DFT results

formula; case; functional; shortest Mg-Mg distance within the cluster [Å]; shortest distance to a surface Se atom [Å]; net Bader charge on the cluster [e]; net Hirshfeld spin moment on the cluster [μB]; adhesion energy against the free cluster frozen in this shape (positive if bound) [eV]
a 4-atom Mg cluster on monolayer WSe2; lowest heaped or upright form; r2SCAN+rVV10; 3.05; 3.00; 1.49; 0.0; 0.87